Simulation summary

Compound & Symmetry & Theory & Result \\
\hline
KGaSb4 & Pnma & r2SCAN+rVV10 & shortest Ga–Sb bond length 2.66 Å; smallest antimony–antimony separation d$_{min}$ 2.84 Å; shortest K–Sb bond length 3.60 Å \\
Sn$_5$InSe$_6$ & C2/m & r2SCAN+rVV10 & shortest In–Se bond length 2.97 Å; shortest Sn–Se bond length 2.97 Å \\
Pt$_3$Rh$_{12}$Mn & P4/mmm & r2SCAN & shortest Mn–Rh bond length 2.68 Å; smallest rhodium–rhodium separation d$_{min}$ 2.68 Å; shortest Rh–Pt bond length 2.70 Å \\
SnAuYS$_3$ & Pnma & r2SCAN & shortest Au–S bond length 2.33 Å; shortest Sn–S bond length 2.70 Å; shortest Y–S bond length 2.71 Å \\
Sn$_2$BaTl$_2$Se$_4$ & C2/m & r2SCAN+rVV10 & shortest Sn–Se bond length 2.66 Å; shortest Ba–Se bond length 3.20 Å; shortest Tl–Se bond length 3.23 Å \\
TaZr$_7$ & Fm$\bar{3}$m & r2SCAN & shortest Zr–Ta bond length 3.17 Å; smallest zirconium–zirconium separation d$_{min}$ 3.17 Å \\
Sc$_3$YSe$_6$ & P2$_1$/m & r2SCAN & shortest Sc–Se bond length 2.62 Å; shortest Y–Se bond length 2.87 Å \\
CoFeNb$_6$ & Pm$\bar{3}$ & r2SCAN & smallest niobium–niobium separation d$_{min}$ 2.54 Å; shortest Nb–Co bond length 2.84 Å; shortest Nb–Fe bond length 2.84 Å \\